We ran rev-vdW-DF2 on r2SCAN+rVV10 geometries on the reaction P-O + HBr → P-Br + H-O of one molecule with one P-O bond in Si32P4O74 supercell representing PSG with Si/P = 8 (at one 1.58 Å bond picked for a low transition state and for a low product, with the attacked P bonded to 4 O, and the leaving O to 1 P and 1 Si at an angle of 143° to the bond) (remark: not checked against measurements; the glass is a bond-switching model) and found that its energy of the molecule beside the bond before it reacts (relative to the free gas and the empty glass) is 0.23 eV.

We ran rev-vdW-DF2 on r2SCAN+rVV10 geometries on the reaction Si-O + HBr → Si-Br + H-O of one molecule with one Si-O bond in Si4O5N2 (amorphous) (at one 1.62 Å bond picked for a low transition state, with the attacked Si bonded to 2 O and 2 N, and the leaving O to 2 Si at an angle of 132° to the bond) (remark: not checked against measurements; a learned potential made the glass) and found that its energy of the molecule beside the bond before it reacts (relative to the free gas and the empty glass) is -0.34 eV.

We ran r2SCAN on r2SCAN+rVV10 geometries on the reaction Si-O + NH3 → Si-NH2 + H-O of one molecule with one Si-O bond in ZrSiO4 (amorphous) (at one 1.68 Å bond picked as typical, with the attacked Si bonded to 4 O, and the leaving O to 2 Si and 1 Zr at angles of 87° and 123° to the bond) (remark: not checked against measurements; a learned potential made the glass; other bonds change too; the search is unsure in glasses with a metal) and found that its energy of the molecule beside the bond before it reacts (relative to the free gas and the empty glass) is 0.06 eV.

When the reaction Si-OH + CH3OH → Si-OCH3 + H2O of one molecule with one Si-OH bond in amorphous SiO2 containing one OH for every six silicon atoms (simulated as Si36O75H6) (at one 1.61 Å bond picked for a low transition state, with the attacked Si bonded to 4 O, and the leaving O to 1 H and 1 Si at an angle of 121° to the bond) is calculated with r2SCAN+rVV10 (remark: not checked against measurements; the glass is a bond-switching model; includes a lasting rearrangement of the glass), the energy of the molecule beside the bond before it reacts (relative to the free gas and the empty glass) is -0.59 eV.